DFT results

Formula	Theory	Remark	Result
isolated W atom on substrate-free 1T-HfS2 single layer with a cross-layer S vacancy pair on nearest-neighbour top and bottom sites	RPBE on r2SCAN+rVV10 geometries	not checked against measurements	cross-layer diffusion barrier starting at the landing site 1.54 eV
one Cu atom on free-standing monolayer 1H-MoS2 with one S vacancy in the upper face	RPBE on r2SCAN+rVV10 geometries	not checked against measurements	energy barrier for penetration through the sheet from above, measured from the landing site 5.24 eV; activation energy for passing through the sheet from below, starting from the landing site 4.23 eV
single Rh atom on freestanding 1T-PtSe2 monolayer with one Se vacancy in the top Se layer	r2SCAN+rVV10	not checked against measurements; from below, a trap on the path costs more to leave	energy barrier for penetration through the sheet from above, measured from the landing site 2.28 eV; activation energy for passing through the sheet from below, starting from the landing site 0.86 eV
single K atom on free-standing ML 1H-WSe2 with one empty Se column	HSE06+rVV10 on r2SCAN+rVV10 geometries	not checked against measurements; the top is a crossing of two electronic states; the highest hop lies on one face, not in the crossing	cross-layer diffusion barrier starting at the landing site 5.49 eV
single V adatom on a free-standing pristine GaS monolayer	RPBE on r2SCAN+rVV10 geometries	not checked against measurements; a trap on the path costs more to leave; assumes that the spin changes freely	cross-layer diffusion barrier starting at the landing site 1.00 eV
one Ca atom on free-standing pristine monolayer 1T-TiS2	RPBE on r2SCAN+rVV10 geometries	not checked against measurements	cross-layer diffusion barrier starting at the landing site 3.94 eV
one Na atom on free-standing graphene with a single C vacancy under 2% biaxial tensile strain	r2SCAN+rVV10	not checked against measurements; the saddle is unconfirmed; assumes that the spin changes freely	cross-layer diffusion barrier starting at the landing site 4.95 eV
one K atom on free-standing monolayer h-BN with a four-atom hole (one B and its three neighbours)	RPBE on r2SCAN+rVV10 geometries	not checked against measurements	cross-layer diffusion barrier starting at the landing site 3.01 eV
one Ti atom on free-standing monolayer h-BN with a 21.8° tilt boundary of pentagons and heptagons, with N-N bonds	rev-vdW-DF2 on r2SCAN+rVV10 geometries	not checked against measurements; a lower path may be missing; a trap on the path costs more to leave; from below, a trap on the path costs more to leave; the highest hop lies on one face, not in the crossing	energy barrier for penetration through the sheet from above, measured from the landing site 0.75 eV; activation energy for passing through the sheet from below, starting from the landing site 0.78 eV
isolated Pb atom on suspended pristine single-layer h-BN	HSE06+rVV10 on r2SCAN+rVV10 geometries	not checked against measurements; assumes that the spin changes freely	cross-layer diffusion barrier starting at the landing site 10.95 eV
isolated Pb atom on substrate-free 1T-PtS2 single layer with a cross-layer S vacancy pair on nearest-neighbour top and bottom sites	RPBE on r2SCAN+rVV10 geometries	not checked against measurements; the empty opening is metastable	cross-layer diffusion barrier starting at the landing site 2.28 eV
isolated Sr atom on substrate-free 1T-SnS2 single layer with a cross-layer S vacancy pair on nearest-neighbour top and bottom sites	rev-vdW-DF2 on r2SCAN+rVV10 geometries	not checked against measurements; may not be converged; a trap on the path costs more to leave	cross-layer diffusion barrier starting at the landing site 1.79 eV